Calculated properties

cubic I6 K1 Nb1 (#216); r2SCAN+rVV10; nearest neighbours (Nb–I) 2.76 Å; nearest neighbours (K–I) 3.98 Å